DFT results

At the RPBE//r2SCAN+rVV10 level, the reaction Ni(HCOO)* + F* → Ni vacancy + NiF(HCOO)(g) at a top Ni atom (originally bonded to 5 F) on NiF2(110) (1.20 nm² cell) (remark: not checked against measurements) shows a desorption energy of the etch product of 2.88 eV.